First-principles data

Task: estimate the PET-MAD-S 1.6+D3(BJ) (machine-learned potential) result for Ga$_6$P$_5$As (#157).
Answer: volume per atom 20.3 Å3/atom

Task: estimate the DFT-r2SCAN result for InAgCd$_2$S$_4$ (#8).
Answer: volume per atom 25.1 Å3/atom

Task: estimate the DFT-HSE06 result for Sn$_2$HfSc$_3$C$_2$ (#156).
Answer: calculated energy gap 0.00 eV

Task: estimate the SevenNet-0 (machine-learned potential) result for Cd$_4$TeSe$_3$ (#215).
Answer: volume per atom 31.5 Å3/atom

Q: What does DFT-r2SCAN give for Au$_4$CsRbAs$_2$ (#22)?
A: The median of the energy distribution of optical transitions is 2.494 eV.

Task: estimate the v2-sregTM result for Sb on the Se site in Cu$_2$BeGeSe$_4$ (#121) (1 of 16 replaced).
Answer: DOS near E$_F$ (about ±0.4 eV) 0.201 states/eV per atom

Q: What does optB88-vdW give for the (1 1 0) facet of SnRu (#221) (18.1 Å slab)?
A: The calculated energy gap is 0.00 eV.

Task: estimate the DFT-PBEsol result for Ga$_4$InIrNd (#123).
Answer: a-axis length 4.418 Å, lattice constant c 6.826 Å, volumetric mass density 9.098 g/cm3, mean nearest-neighbour distance 2.707 Å and average bond length from Ga to its 3 closest atoms 2.591 Å

Task: estimate the DFT (LDA) result for a neutral Ru monovacancy (site 2 of 2) in Ru$_2$WNbO$_8$ (#47) (periodic cell with 36 atoms).
Answer: DOS near E$_F$ (about ±0.4 eV) 0.629 states/eV per atom

Q: What does HSEsol give for the (10$\bar{1}$0) facet of Co$_5$Mo (#189) (7.5 Å slab) (remark: doubtful: it includes the strain energy of another functional's geometry)?
A: The specific surface energy is 1.88 J/m².

Q: What does DFT-PBEsol give for Ni$_2$CaO$_5$ (#63) (remark: not the ground state)?
A: The DOS near E$_F$ (about ±0.4 eV) is 0.596 states/eV per atom, the spin polarisation of the electronic states near the Fermi level is -22.89 % and the largest local magnetic moment (spin contribution) is 0.664 Bohr magnetons.

Q: What does DFT-PBEsol give for Rb$_2$Cs$_3$I$_5$ (#12)?
A: The formation energy from the elements is -1.68 eV/atom.